ThCu2Si2 in I4/mmm / DFT (r2SCAN) / T$_{c}$ using a Morel–Anderson pseudopotential μ* of 0.10: 0.00 K / T$_{c}$ using a Morel–Anderson pseudopotential μ* of 0.16: 0.00 K